Calculations on the gas-phase dissociative ionization e⁻ + In(NH3) → In⁺ + NH3 + 2 e⁻ with r2SCAN-D4//ωB97X-D3(BJ) (remark: not checked against measurements) yield a thermochemical threshold energy at 0 K of 6.23 eV.

Calculations on an interstitial Ti atom in A-lanthanum(III) oxide (with the pure elements as reservoirs) with rev-vdW-DF2 with HSE06 band edges (remark: a lower state may be missing; an unsure finite-size correction; not checked against measurements) yield a formation energy with Fermi level in mid gap of 0.24 eV and a most stable charge with Fermi level in mid gap of 4 e.

With r2SCAN-D4//ωB97X-D3(BJ), we obtain for gas-phase negative ion formation via e⁻ + C₂F₃Br → CF₂CBr⁻ + F (parent molecule: bromotrifluoroethylene) (remark: not checked against measurements) a thermochemical threshold energy at 0 K of 2.53 eV.

Calculations on Al₅Co₂ [P6₃/mmc] with rev-vdW-DF2 yield a harmonic enthalpy of formation at 298 K of -0.458 eV/atom.